Q: What does r2SCAN+rVV10 give for a P atom (bonded to 3 H, and to 2 Co of the surface) of intact adsorbed PH3 on bare Co(0001) (coverage 1.19 per nm²) (remark: at best metastable, as a reacted form is lower)?
A: The shortest bond length P-H is 1.42 Å, the longest bond length P-H is 1.64 Å, the shortest bond length P-Co (to the surface) is 2.17 Å, the longest bond length P-Co (to the surface) is 2.20 Å and the height above the adsorbate-free surface's top heavy atom is 1.9 Å.